Computed values

Formula  System  Theory  Remark  Shortest adsorbate-to-substrate N–Mo bond distance [Å]  Intramolecular N–H bond length of the adsorbed species [Å]  Internal N-N bond length of the adsorbate [Å]
adsorbed N2H4 on Mo(110) with preadsorbed Cl at 8.9 atoms/nm²  simulation cell of 1.12 nm² in the surface plane  rev-vdW-DF2  the layer rearranges into a higher form than its reference, and a lower one may exist  2.20  1.03  1.45